Formula; Symmetry; System; Theory; Computed band gap [eV]
CrWN2; Cm, #8; biaxially strained by -2.25% in the (001) plane; HSE06; 0.00
ZrPtAl; P-62m; -3% uniaxial strain along [1-100], other dimensions held; HSE06; 0.00